Calculated properties

[HSE06+D3(BJ)] SbBO3 [P-1], 2D slab, 2-layer-thick film: calculated E_g^dir = 4.922 eV
[HSE] Ni3AuIn2 [P-6m2], neutral In antisite on the Ni site (InNi), 36-atom cell, μ_i = μ_i(pure element) (remark: doubtful: it includes the strain energy of another functional's geometry): E_f = 0.18 eV
[r2SCAN+SOC] La2Pd3AgGe4 [P-4m2], neutral Pd vacancy (4-fold site), 30-atom cell: density of states N(E) averaged over approximately E_F ± 0.4 eV = 0.453 states/eV per atom
[r2SCAN+rVV10] Ca2Ni3AlSi4 [P-4m2], neutral vacancy on the Ni sublattice (VNi) (5-fold site), 30-atom cell, μ_i = μ_i(pure element) (remark: doubtful: it includes the strain energy of another functional's geometry): E_f = 1.90 eV